Cd3HgTe4 (Cm), (010) surface, 6.9 Å film by DFT-LDA (remark: doubtful: it includes the strain energy of another functional's geometry) → surface formation energy 0.29 J/m2
(010)-oriented α-PbO2-type germania surface (Pbcn), film 10.8 angstroms in thickness by DFT (PBE) → surface formation energy 1.22 J/m2
(11$\bar{2}$0)-oriented Bi$_2$O$_6$Sr surface (P$\bar{3}$1m), film 5.6 angstroms in thickness by DFT-LDA (remark: doubtful: it includes the strain energy of another functional's geometry) → surface formation energy 1.08 J/m2
(11$\bar{2}$0)-oriented bismuth antimonide surface (R3m), film 11.1 angstroms in thickness by DFT (PBEsol) → surface formation energy 0.45 J/m2